Calculated properties

* substrate-free HfO2 film with a thickness of 10 cation layers, cut parallel to the (111) plane of the polar Pca21 crystal, P along c, adsorption of 1 OH⁻ on the P+ surface and 1 H⁺ on the P− surface per 45 Å²: one-shot HSE06 on r²SCAN+rVV10 orbitals and geometries (remark: not checked against measurements; sensitive to the arrangement of H) ΔIP vs. bare film (bulk VBM reference, mean of both surfaces) -0.64 eV
* a free-standing (101) film of 8 cation layers cut from polar orthorhombic (Pca21) ZrO2, polar axis c, with 1 × (F⁻ added on the positive face and H⁺ added on the negative face) per 37 Å² cell: HSE06 on r²SCAN+rVV10 geometries (remark: not checked against measurements; the bare film is only metastable; sensitive to the arrangement of H) ΔIP vs. bare film (bulk VBM reference, mean of both surfaces) -0.29 eV
* substrate-free Hf0.5Zr0.5O2 film with a thickness of 8 cation layers, cut parallel to the (101) plane of the polar Pca21 crystal, polarization along c, alternating Hf and Zr planes, 1 O per 37 Å² cell on each surface replaced by 2 Cl each: r²SCAN+rVV10 (remark: not checked against measurements; the bare film is only metastable; it may have no barrier to the lower form; only metastable) ΔIP vs. bare film (bulk VBM reference, mean of both surfaces) 1.97 eV